Simulation summary

Formula, Symmetry, Functional, Remark, Energy relative to the composition-weighted average of GeSe2 and SnSe2 in their Fdd2 forms [meV per atom]
triclinic SnGeSe4, No. 1, WC, doubtful: it includes the strain energy of another functional's geometry, 3.917